{"formula": "the reaction CHCHCHCH* + O* → CHCHCHC* + OH* on Ru(0001)", "xc": "optB88-vdW//rev-vdW-DF2", "remark": "not checked against measurements", "reaction energy at infinite separation of the adsorbed species [eV]": 0.36}